Simulation summary

## product complex (PC) for the ligand exchange AlF3(g) + SiH2I2(g) → AlF2I(g) + SiH2FI(g), in the singlet electronic state
ωB97X-D3(BJ) results
interatomic distance R(Al-F) for the bond cleaved during the reaction: 1.93 Å
MBO(Al–F) for the bond broken during the reaction: 0.42
interatomic distance R(Si-I) for the bond cleaved during the reaction: 4.63 Å
MBO(Si–I) for the bond broken during the reaction: 0.00
r_Al–I (bond formed during the reaction): 2.44 Å
Mayer bond order (MBO) of the Al–I bond created during the reaction: 1.19

## gas-phase ligand-exchange intermediate (reactants AlF3 + Al(CH3)3, products Al(CH3)F2 + Al(CH3)2F), singlet state, old and new bonds both present
ωB97X-D3(BJ) results
r_Al–F (bond formed during the reaction): 1.84 Å
Mayer bond order (MBO) of the Al–F bond created during the reaction: 0.53

## the transition state of the gas-phase ligand exchange MoOF4 + AlH(CH3)2 → MoH(O)F3 + Al(CH3)2F, singlet path, step 2 of 2
ωB97X-V results
r_Al–F (bond formed during the reaction): 1.75 Å
Mayer bond order (MBO) of the Al–F bond created during the reaction: 0.71

## the reactant complex of the gas-phase ligand exchange MoOF4 + Al(CH3)2Cl → MoOClF3 + Al(CH3)2F, singlet
ωB97X-V results
r_Al–F (bond formed during the reaction): 1.86 Å
Mayer bond order (MBO) of the Al–F bond created during the reaction: 0.47

## product complex (PC) for the ligand exchange IrF6(g) + Al(CH3)3(g) → Ir(CH3)F5(g) + Al(CH3)2F(g), quartet state
ωB97X-D3(BJ) results
r_Al–F (bond formed during the reaction): 1.66 Å
Mayer bond order (MBO) of the Al–F bond created during the reaction: 1.09

## an intermediate of the gas-phase ligand exchange MoOF4 + AlH3 → MoH(O)F3 + AlH2F, singlet, with both the old and the new bonds
ωB97X-V results
r_Al–F (bond formed during the reaction): 1.74 Å
Mayer bond order (MBO) of the Al–F bond created during the reaction: 0.74

## the gas-phase ligand exchange AlF3 + AlI3 → AlF2I + AlFI2
ωB97X-D3(BJ) results
length of the reacting Al–F bond in the first reactant: 1.64 Å
Mayer bond order (MBO) of the reactive Al–F bond in the first reactant: 1.15
Hirshfeld charge of Al in the first reactant: 0.86 e
length of the reacting Al–I bond in the second reactant: 2.43 Å
Mayer's bond order for the reacting aluminum-iodine bond in the second-listed reactant: 1.29
net atomic charge of Al in the second reactant from Hirshfeld analysis: 0.35 e

## reaction AlF3(g) + SiH2Cl2(g) → Al(SiHCl2)F2(g) + HF(g)
ωB97X-D3(BJ) results
length of the reacting Al–F bond in the first reactant: 1.64 Å
Mayer bond order (MBO) of the reactive Al–F bond in the first reactant: 1.15
Hirshfeld charge of Al in the first reactant: 0.86 e
length of the reacting H–Si bond in the second reactant: 1.47 Å
Mayer's bond order for the reacting hydrogen-silicon bond in the second-listed reactant: 0.94

## protolytic elimination of HF from AlF3 + H2O2 to form Al(OOH)F2 in the gas phase
ωB97X-D3(BJ) results
length of the reacting Al–F bond in the first reactant: 1.64 Å
Mayer bond order (MBO) of the reactive Al–F bond in the first reactant: 1.15
Hirshfeld charge of Al in the first reactant: 0.86 e
length of the reacting H–O bond in the second reactant: 0.97 Å
Mayer's bond order for the reacting hydrogen-oxygen bond in the second-listed reactant: 0.98

## gaseous AlF3(CO)
PBE0-D3(BJ) results
Al-F bond length (central atom to ligand): 1.643 Å
Al-C bond length (central atom to ligand): 2.190 Å
intrinsic atomic orbital charge on the central Al: 1.61 e
QTAIM charge on the central Al: 2.57 e

## product complex (PC) for the ligand exchange ZrF4(g) + AlH(CH3)2(g) → ZrHF3(g) + Al(CH3)2F(g), in the singlet electronic state
ωB97X-D3(BJ) results
r_Al–F (bond formed during the reaction): 1.82 Å
Mayer bond order (MBO) of the Al–F bond created during the reaction: 0.58

## the product complex of the gas-phase ligand exchange MoF6 + AlCl3 → MoClF5 + AlCl2F, singlet
ωB97X-D3(BJ) results
r_Al–F (bond formed during the reaction): 1.77 Å
Mayer bond order (MBO) of the Al–F bond created during the reaction: 0.66

## gaseous AlF3(AsH3)
PBE0-D3(BJ) results
Al-F bond length (central atom to ligand): 1.650 Å
Al-As bond length (central atom to ligand): 2.586 Å
intrinsic atomic orbital charge on the central Al: 1.55 e
QTAIM charge on the central Al: 2.54 e

## the product complex of the gas-phase ligand exchange GaF3 + AlI3 → GaF2I + AlFI2, singlet
ωB97X-D3(BJ) results
r_Al–F (bond formed during the reaction): 1.65 Å
Mayer bond order (MBO) of the Al–F bond created during the reaction: 1.15

## product complex (PC) for the ligand exchange TiF4(g) + AlI3(g) → TiF3I(g) + AlFI2(g), in the singlet electronic state
ωB97X-D3(BJ) results
r_Al–F (bond formed during the reaction): 1.78 Å
Mayer bond order (MBO) of the Al–F bond created during the reaction: 0.66

## product complex (PC) for the ligand exchange SiF4(g) + Al(CH3)3(g) → SiF3CH3(g) + Al(CH3)2F(g), in the singlet electronic state
ωB97X-D3(BJ) results
r_Al–F (bond formed during the reaction): 1.69 Å
Mayer bond order (MBO) of the Al–F bond created during the reaction: 0.93